Calculated properties

Within r²SCAN, hexagonal AgBaP (space group P63/mmc) is found to have a ΔEf of -0.89 eV per atom.
Within PBE, orthorhombic CrK3S4 (space group Fmm2) is found to have a ΔEf of -0.96 eV per atom.
orthorhombic BiSrO2Cl (space group Cmcm) was studied in r2SCAN+rVV10, where its ΔEf equals -2.29 eV per atom.
Within HSE06, tetragonal AlKSiS4 (space group I-4) is found to have a ΔEf of -1.09 eV per atom.
orthorhombic Ir2NiW (space group Pmma) was studied in r²SCAN, where its ΔEf equals -0.25 eV per atom.
orthorhombic CuCs2Cl4 (space group Pnma) was studied in r²SCAN, where its ΔEf equals -1.66 eV per atom.
cubic Ga2Ni (space group Fm-3m) was studied in r²SCAN, where its ΔEf equals -0.32 eV per atom.
cubic NbGaBa2O6 (space group Fm-3m) was studied in r2SCANh, where its ΔEf equals -2.96 eV per atom.
tetragonal SnMnTi (space group P4/nmm) was studied in r²SCAN, where its ΔEf equals -0.24 eV per atom.
Within PBE, PbHfF7 (space group Pm) is found to have a ΔEf of -2.97 eV per atom.
anti-Ruddlesden–Popper Ca4As2O (non-spin-polarized) was studied in r²SCAN, where its ΔEf equals -1.95 eV per atom.
Within PBE, Ti9S10 (space group P-6m2) is found to have a ΔEf of -1.45 eV per atom.
orthorhombic CrTlCl3 (space group Cmcm) was studied in PBE, where its ΔEf equals -1.01 eV per atom.
orthorhombic Pt2LuSi2 (space group Cmme) was studied in r²SCAN, where its ΔEf equals -1.08 eV per atom.
Zr3O4S2 (space group I4/mmm) was studied in PBE, where its ΔEf equals -2.77 eV per atom.
Within r²SCAN, hexagonal Ga2Mn6TiGe4 (space group P6/mmm) is found to have a ΔEf of -0.20 eV per atom.
Within r2SCAN+rVV10, monoclinic GdI2Cl (space group C2/m) is found to have a ΔEf of -1.92 eV per atom.
Within PBE, orthorhombic PdZrSi (space group Pnma) is found to have a ΔEf of -1.02 eV per atom.
tetragonal Cs2BF4Cl (space group I4/mcm) was studied in r²SCAN, where its ΔEf equals -2.96 eV per atom.
tetragonal TiLi4O4 (space group P-421c) was studied in r²SCAN, where its ΔEf equals -2.50 eV per atom.
Within r2SCANh, monoclinic BiLa2H3 (space group C2/m) is found to have a ΔEf of -0.93 eV per atom.
Within r²SCAN, tetragonal PdLi2F4 (space group I4/mmm) is found to have a ΔEf of -2.33 eV per atom.
Within r²SCAN, Li3SBr (space group R3c) is found to have a ΔEf of -1.53 eV per atom.
orthorhombic Li5SiP3 (space group Imm2) was studied in LAK, where its ΔEf equals -0.68 eV per atom.
tetragonal CrMnSbO6 (space group P-421m) was studied in r²SCAN, where its ΔEf equals -1.95 eV per atom.
cubic SnRbI3 was studied in HSEsol, where its ΔEf equals -0.94 eV per atom.
Within r²SCAN, LuScAs2 (space group R-3m) is found to have a ΔEf of -1.64 eV per atom.
tetragonal Tl5Se2Br (space group I4/mcm) was studied in r²SCAN, where its ΔEf equals -0.59 eV per atom. In experiments on it, the formation enthalpy is -384.3 kJ/mol, or -0.4979 eV/atom (298 K, EMF).
PtTeCl (space group P21/c) was studied in r2SCAN+D4, where its ΔEf equals -0.50 eV per atom.
triclinic VBO3 (space group P-1) was studied in PBE, where its ΔEf equals -2.27 eV per atom.
Within r²SCAN, triclinic V3CN (space group P1) is found to have a ΔEf of -0.90 eV per atom.
Within HSE06, CsSbF6 (space group Fm-3m) is found to have a ΔEf of -2.67 eV per atom.